Within DFT (r2SCAN), hexagonal Mo3W3Rb2Te6 in No. 174 is found to have a formation energy of -0.51 eV per atom.

HfIrGe in Pnma was studied in DFT (r2SCAN), where its density equals 14.56 g/cm³, its energy above competing phases equals 25 meV/atom, its cohesive energy equals 6.66 eV/atom and its states at Fermi level equals 0.42 per eV per atom.

Within DFT (PBE), BaUHg6 in P-6m2 is found to have a net magnetic moment of 0.00 μB per atom.

Within r2SCAN+U, cubic FeTl3F6 in No. 225 is found to have a density of 7.01 g/cm³ and an energy above competing phases of 33 meV/atom.

c-zirconia was studied in r2SCAN+rVV10, where its net magnetic moment equals 0.00 μB per atom.

Within DFT (r2SCAN), rhombohedral Cd2Ti3C2 in No. 166 is found to have a net magnetic moment of 0.00 μB per atom.

SrFe12O19 in P63/mmc was studied in r2SCAN+U, where its shear modulus equals 75 GPa and its Young's modulus equals 198 GPa. In the lab, it shows a Young's modulus of 180 GPa (ceramic, 296 K).

triclinic Ta3Sb2O10F in No. 1 was studied in r2SCAN+rVV10, where its bulk modulus equals 61 GPa.